First-principles data

r2SCAN+rVV10 predicts that anti-Ruddlesden-Popper Ba4Sb2O in I4/mmm has a field gradient Vzz (Sb) of -4.91 ×10²¹ V/m², a field gradient's asymmetry (Sb) of 0.00, a quadrupole coupling size (Sb) of 64.4 MHz, a highest NQR line (Sb) of 19.3 MHz, a field gradient Vzz (O) of 5.10 ×10²¹ V/m² and a field gradient's asymmetry (O) of 0.00.
r2SCAN+rVV10 gives barium tin bismuth oxide (Ba$_7$SnBi$_2$O$_2$) in I4/mmm, No. 139 a hydrostatic bulk modulus of 38.0 GPa.
r²SCAN gives intermetallic PaNiRh$_2$ in P4/mmm, No. 123 a states at the Fermi level of 0.70 per eV per atom.
r²SCAN predicts that calcium gold zinc germanide (Ca$_2$AuZn$_3$Ge$_4$) in P-4m2, No. 115 has a states at the Fermi level of 0.26 per eV per atom.
r²SCAN predicts that yttrium nickel germanide (Y$_3$Ni$_2$Ge$_2$) in Immm, No. 71 has a bulk modulus of 92 GPa.
r²SCAN gives intermetallic Mg$_2$PdAu$_6$ in C2/m, No. 12 a formation energy of -0.39 eV per atom.
r²SCAN gives tungsten beryllium boride (W$_2$BeB) in Amm2, No. 38 a field gradient Vzz (Be) of 0.07 ×10²¹ V/m², a field gradient's asymmetry (Be) of 0.43, a quadrupole coupling size (Be) of 0.094 MHz, a highest NQR line (Be) of 0.048 MHz, a field gradient Vzz (B) of 0.08 ×10²¹ V/m² and a field gradient's asymmetry (B) of 0.44.
r2SCAN+rVV10 gives thallium gallium bromide (Tl$_4$GaBr$_5$) in I4/mmm, No. 139 a formation energy of -0.82 eV per atom.
r2SCAN+rVV10 gives C$_3$H$_5$N$_7$O$_5$ in P2$_1$, No. 4 a hole mass (along b) of 28 m_e and a hole mass (along c) of 33 m_e.
r2SCAN+rVV10 predicts that C8H12Br2O in P-1 has a nearest neighbours (C–H) of 1.09 Å, a nearest neighbours (C–O) of 1.44 Å and a nearest neighbours (C–Br) of 1.99 Å.
r2SCAN+rVV10 predicts that RhBr<sub>2</sub>Cl in Fddd has an electrons per atom (filled shells, Rh 4d) of 7.8, a band centre from the valence band top (filled shells, Rh 4d) of -2.18 eV, an electrons per atom (filled shells, Br 4p) of 5.2, a band centre from the valence band top (filled shells, Br 4p) of -2.72 eV, an electrons per atom (filled shells, Cl 3p) of 5.3 and a band centre from the valence band top (filled shells, Cl 3p) of -3.23 eV.
r2SCAN+rVV10 gives rubidium iron telluride (Rb$_2$FeTe$_2$) in Ibam, No. 72 an electron effective mass of 13.00 electron masses.